With r2SCAN, of the electrons alone, at long wavelengths, we obtain for Tl2ICl (Fm-3m) a Δn of 0.000 and an optical index n of 2.421.
With r2SCAN meta-GGA, we obtain for Cu2CaSi2 (I4/mmm, tetragonal) a plasmonic FOM (−Re ε/Im ε) at 532 nm of 0.00, a reflectance R at λ = 532 nm of 36 %, a light transmittance τ_v of a layer of thickness 10 nm under daylight illumination of 47 %, a variation of reflectance R with polarisation at 532 nm of 3 points and a second-highest principal plasma energy divided by the highest of 0.85.
Calculations on CsSbI4 (Cmcm, orthorhombic) with HSE06 hybrid DFT yield a calculated VBM–CBM gap of 0.79 eV.
With r2SCAN meta-GGA, we obtain for Al2TiLi4 (I4/mmm, tetragonal) a calculated VBM–CBM gap of 0.00 eV.
With HSE06 hybrid DFT, we obtain for CdLi2SiTe4 (I-42m, tetragonal) an atomic volume of 30.4 Å³ per atom.
With r2SCAN meta-GGA, we obtain for Cu3K2Se3 (P-62m, hexagonal) an atomic volume of 27.0 Å³ per atom.
With DFT (PBEsol), we obtain for Y3Pd2Pt4In3 (C2/m) (wavelength: 633, thickness: 10) a CIELAB yellow-blue coordinate b* of 16, a metric chroma (C*) of 20, an integrated solar absorptance A_sol of an optically flat surface of 34 %, a light transmittance τ_v of a layer of thickness 10 nm under daylight illumination of 50 %, a spectral width of the hyperbolic region of 0.00 eV and a variation of reflectance R with polarisation at 633 nm of 11 points.
With r2SCAN+rVV10, we obtain for PbSnS2 (P21) a formation energy from the elements of -0.58 eV per atom.
Calculations on BiPSeS3 (P-1, triclinic) with HSE06 hybrid DFT yield a calculated VBM–CBM gap of 2.45 eV.
Calculations on CaBr2O4 (C2/m, monoclinic) with DD-r2SCANH with spin-orbit coupling yield a calculated VBM–CBM gap of 3.76 eV.
With r2SCAN meta-GGA, we obtain for Be2CaN2 (I4/mcm, tetragonal) a theoretical density of 2.73 g cm⁻³, an energy above the lowest-energy combination of other phases of -92 meV atom⁻¹ and an E_coh per atom of 5.13 eV per atom.
Calculations on YAlF6 (R-3) with r2SCAN meta-GGA (remark: without LO-TO splitting) yield a highest optical phonon frequency at Γ of 641 cm^-1.
With r2SCAN+rVV10, we obtain for anti-ReO3-type trisodium nitride a theoretical density of 1.33 g cm⁻³, an energy above the lowest-energy combination of other phases of 260 meV atom⁻¹, an E_coh per atom of 1.86 eV per atom and a D(E_F) of 0.11 per eV per atom.
Calculations on Rb2HfCl6 (P-3m1) with r2SCAN+rVV10 yield a formation energy from the elements of -2.35 eV per atom.
Calculations on ScCuTe2 (P3m1, trigonal) with a calculation of effective masses (r2SCAN on HSE06's structure, without spin-orbit coupling) yield an average effective mass of holes of 0.402 m_e, a DOS effective mass of electrons m_de of 2.078 m_e, a minimum directional electron effective mass of 0.66 m_e, a maximum directional electron effective mass of 0.91 m_e, an energy separation to the next conduction band at the CBM of 1.17 eV and a hole density-of-states effective mass of 0.987 m_e.
With r2SCAN+rVV10, we obtain for Rb2AtI6Br (P1, triclinic) (remark: without LO-TO splitting) a highest optical phonon frequency at Γ of 171 cm^-1.
With r2SCAN, of the electrons alone, at long wavelengths, we obtain for Li2Cu2ZrS4 (C2/m) an optical index n of 2.861 and a Δn of 0.630.
With r2SCAN meta-GGA, we obtain for Nb2AcKO6 (P4/mmm, tetragonal) a minimum eigenvalue of the electron-phonon resistivity tensor ρ_e-ph at room temperature of 22.63 μΩ·cm, a ρ_max/ρ_min over crystal directions of 1.07, a phonon-limited resistivity at 77 K from the Ziman formula (r2SCAN) of 2.30 μΩ·cm, a phonon-limited temperature coefficient of resistivity α (r2SCAN, 300 K) of 0.435 % per K, a Drude momentum relaxation time at room temperature calculated with r²SCAN of 11.5 fs and an unscreened plasma frequency ω_p from the r²SCAN functional of 4.29 eV.
Calculations on ScCsBrCl2 (Cmcm, orthorhombic) with r2SCAN+rVV10 yield a theoretical density of 3.74 g cm⁻³, an energy above the lowest-energy combination of other phases of 4 meV atom⁻¹, an E_coh per atom of 4.05 eV per atom and a D(E_F) of 0.34 per eV per atom.
Calculations on CsBrCl4 (C2/m, monoclinic) with r2SCAN meta-GGA yield a theoretical density of 2.92 g cm⁻³, an energy above the lowest-energy combination of other phases of 4 meV atom⁻¹ and an E_coh per atom of 2.08 eV per atom.
Calculations on IrY2LiI2 (P-3m1, trigonal) with a learned potential, which relaxed it where DFT didn't yield a MLIP-relaxed volume of 27.01 Å³ per atom, a formation energy from geometry optimization with a machine learning interatomic potential alone of -1.126 eV per atom and an energy above hull after MLIP-only relaxation of 67 meV atom⁻¹.
Calculations on Tl3PO3S (P63) with r2SCAN+rVV10 yield a formation energy from the elements of -1.37 eV per atom.
With PBEsol, quasi-harmonic to first order, we obtain for ScB2C2 (Pbam) an average α_L (PBEsol, 300–1000 K) of 7.3 ppm/K, an α_L (directional mean, 300 K, PBEsol) of 5.4 ppm/K, a thermodynamic Gruneisen parameter γ_th from PBEsol at room temperature of 1.11 and an isochoric thermal pressure coefficient at room temperature calculated with the PBEsol functional of 2.73 MPa/K.
Calculations on NbP5O15 (P1, triclinic) with r2SCAN meta-GGA yield an energy above the lowest-energy combination of other phases of 39 meV atom⁻¹.